Simulation summary

## OH-bearing amorphous SiO$_2$ in reconstructed form, with HF added at 4.1 per nm², recoil ejection of SiF2(OH) from the surface, COM kick to SiF$_2$(OH) along the outward normal, 1 Si-O bond to slab, group's Si at depth 2.76 Å from topmost atom, A$_{cell}$ = 1.45 nm², T = 0 K
r2SCAN molecular dynamics results
remark: not checked against measurements; a learned potential made the glass
estimated outward translational kinetic energy of emitted SiF$_2$(OH) far from the surface, given a recoil of 15.33 eV: 0.08 eV
estimated outward translational kinetic energy of emitted SiF$_2$(OH) far from the surface, given a recoil of 16.31 eV: 2.21 eV